Simulation summary

Compound	Space group	Theory	Remark	Result
Al3GdC3	#194	DFT-r2SCAN	metallic, and in good metals electrons carry most of the heat	Pugh's ratio B/G 1.16; longitudinal sound velocity 8.29 km s⁻¹; transverse elastic wave velocity vt 5.24 km s⁻¹; mean sound velocity vm 5.77 km s⁻¹; Debye temperature 737 K; minimum lattice contribution to the thermal conductivity 1.9 W/(m K)
C30H22Cl4CuN8O4	P-1	DFT-HSE06	-	theoretical bandgap energy 2.6 eV
PbK2P4O12	#82	r²SCAN+SOC	-	r2SCAN gap with SOC 4.80 eV
In4NiSr	#63	DFT-r2SCAN	-	K0 56 GPa
Zr2Mn3Ge	C2/m	DFT-r2SCAN	-	absolute value of eQV_zz/h at the germanium nucleus 10.9 MHz; highest pure quadrupole resonance frequency of germanium 1.81 MHz
Sn4Y10C3	#139	DFT-r2SCAN	-	intensity reflection coefficient at 450 nm 40 %; intensity reflection coefficient at 550 nm 44 %; intensity reflection coefficient at 633 nm 45 %; intensity reflection coefficient at 650 nm 45 %
Au2CuRhBa6	#146	DFT-r2SCAN	-	unscreened plasma frequency 1.61 eV; vF,rms 2.89 ×10⁵ m/s; product of electrical resistivity ρ and carrier mean free path λ 58.9 ×10⁻¹⁶ Ω m²; lowest free-carrier plasma energy 1.51 eV; ħω_p (max) 1.80 eV; ρ0λ along the best axis 50.1 ×10⁻¹⁶ Ω m²
VTlCsS3	#2	r²SCAN+rVV10	-	mean Cs Bader volume 37.0 Å3; mean Tl Bader volume 32.1 Å3; mean V Bader volume 10.3 Å3; mean S Bader volume 32.7 Å3
GaCu2Pt8	#12	DFT-r2SCAN	-	product of resistivity and electron mean free path along the least favourable axis 19.6 ×10⁻¹⁶ Ω m²
Mg5La6Sb	#65	DFT-r2SCAN	-	bandwidth of hyperbolic dispersion 0.00 eV; avg. Im ε_inter for λ from 800 to 2500 nm 36
Sc3Rh4Ga2	P-3m1	DFT-r2SCAN	-	NN Sc–Rh separation 2.60 Å; NN Rh–Ga separation 2.67 Å
BaLiNaGeS4	#82	DFT-r2SCAN	-	energy above the convex hull 0.0 meV per atom; cohesive energy 3.98 eV/atom; calculated density 3.22 g cm⁻³
Mo8VNb3	#71	DFT-r2SCAN	-	ε2^inter(3 eV) 22; ε2^inter(5 eV) 19
Rb2FrAs	#63	r²SCAN+rVV10	-	real relative permittivity (n² − k²) at 633 nm 4.5; imaginary permittivity ε″ at 633 nm 6.2
MoBa2N3	#2	r²SCAN+SOC	-	r2SCAN gap with SOC 0.76 eV
Ta2MnS5	#63	r²SCAN+rVV10	-	d ln μ/d ln V of the magnetic moment μ 0.60; K 28.2 GPa
Pd2BaAsP	#139	DFT-r2SCAN	-	avg. Im ε_inter for λ from 800 to 2500 nm 17
Tl3Dy	#221	DFT-r2SCAN	-	NN Dy–Tl separation 3.34 Å
Cu2MgMn4P6O24	#1	r²SCAN+U	-	mean atomic volume 12 Å3/atom
La4PdZn	P4/mcc	DFT-r2SCAN	-	zinc 3d occupation number per atom 9.9; zinc 3d band centre (filled states only, Fermi level at zero) -7.24 eV
GaIn2Mg6	#189	DFT-r2SCAN	-	intensity reflection coefficient at 450 nm 81 %; intensity reflection coefficient at 550 nm 79 %; intensity reflection coefficient at 633 nm 77 %; intensity reflection coefficient at 650 nm 77 %
Zn2PdZr	#63	DFT-r2SCAN	-	unscreened plasma frequency 3.84 eV; vF,rms 3.62 ×10⁵ m/s; product of electrical resistivity ρ and carrier mean free path λ 13.4 ×10⁻¹⁶ Ω m²; lowest free-carrier plasma energy 3.73 eV; ħω_p (max) 3.91 eV; ρ0λ along the best axis 12.8 ×10⁻¹⁶ Ω m²
Nd2LaCs3Se6	#12	r²SCAN+rVV10	-	average electron effective mass 0.52 m0
NiCoLa2Si4	#38	DFT-r2SCAN	-	nickel 3d occupation number per atom 8.9; nickel 3d band centre (filled states only, Fermi level at zero) -2.29 eV; silicon 3p occupation number per atom 2.9; silicon 3p band centre (filled states only, Fermi level at zero) -3.21 eV